{"compound": "Sr2ZnN2", "space_group": "I4/mmm", "method": "HSE06@PBE", "calculated smallest direct gap [eV]": 1.748}
{"compound": "w-aluminium nitride", "system": "at p = 4.5 GPa", "lab value": "AlN (wurtzite, P63mc) at ambient pressure: band gap 6.2 eV (300 K, direct)", "method": "PBEsol", "calculated smallest direct gap [eV]": 4.289}